compound; symmetry; experiment; method; E_form [eV atom⁻¹]
CuMg2O2Cl2; I4/mmm, #139; -; r²SCAN; -1.65
barium aluminate; P-62c, #190; BaAl2O4 (P63): formation enthalpy -2327.6 kJ/mol, or -3.4462 eV/atom (298 K); r²SCAN; -3.33
vanadium oxide (V5O11); C2/m, #12; -; r²SCAN; -2.52
praseodymium palladium arsenide (PrPd2As2); I4/mmm, #139; -; r²SCAN; -0.95